DFT results

We ran AM05 on monoclinic AlNbO4 (remark: doubtful) and found that its CBM effective mass is 1.26 m₀. We ran r²SCAN+rVV10 on the vanadium molybdenum platinum telluride VMo2PtTe8 (space group P2/m) and found that its DOS within ~0.4 eV of E_F is 0.501 states/eV per atom, its spin polarization around the Fermi energy is 16.25 % and its maximum spin magnetic moment on a single atom is 1.875 Bohr magnetons.